DFT results

We ran r²SCAN+U on the pyrochlore cadmium pyrotantalate(331) surface and found that its surface energy is 1.41 J/m2. We ran r²SCAN+U+rVV10 on a (001)-oriented surface of NaNi2ScO6 (sodium nickel scandium oxide) [Cc] (spin-restricted) (remark: may be polar) and found that its surface energy is 0.93 J/m2. We ran r2SCAN meta-GGA on the (001) surface of CuP15 [P21/m] and found that its surface energy is 0.02 J/m2. When the Ho3CuGeS7(20-21) surface [P6_3] is calculated with r2SCAN meta-GGA, the surface energy is 0.77 J/m2. We ran r2SCAN meta-GGA on a (001)-oriented surface of Hf9V11Si10 (hafnium vanadium silicide) [Pmm2] and found that its surface energy is 2.40 J/m2. When the (103) surface of Sr2IrVO6 [I4/m] is calculated with r²SCAN+U (remark: may be polar), the surface energy is 1.24 J/m2. When the ordered Zr2W1.5Mo1.5Re(01-18) surface [R-3m] is calculated with r2SCAN meta-GGA, the surface energy is 3.03 J/m2. When the tetragonal zirconium oxysulfide(001) surface [P4/nmm] is calculated with r2SCAN meta-GGA, the surface energy is 0.47 J/m2. We ran r2SCAN meta-GGA on a (321)-oriented surface of Sc4Ge3 (scandium germanide) [I-43d] and found that its surface energy is 1.47 J/m2. We ran r²SCAN+rVV10 on the Tl4AlBr3Cl4(21-31) surface [P6_3] (remark: perhaps lowered by a distortion) and found that its surface energy is 0.21 J/m2. When the calcite-type gallium borate(10-14) surface [R-3c] is calculated with r2SCAN meta-GGA, the surface energy is 0.87 J/m2. We ran r²SCAN+D4 on the (001) surface of Nb2Sb3S4 [P21/m] and found that its surface energy is 0.30 J/m2. When the ordered LiBa0.5Sr0.5P(01-12) surface [P-3m1] is calculated with r2SCAN meta-GGA, the surface energy is 0.72 J/m2. We ran r2SCAN meta-GGA on the (100) surface of TiO2 [Pbca] and found that its surface energy is 1.20 J/m2. When TiO2 (rutile, P42/mnm) is measured, the mean surface energy is 2.2 J/m² (surface enthalpy). When the BiCu16Zn8Si7Te31I(001) surface [Cm] is calculated with r2SCAN meta-GGA, the surface energy is 0.33 J/m2. We ran DFT (PBEsol) on the (211) surface of ZrWMo [Imma] and found that its surface energy is 3.00 J/m2.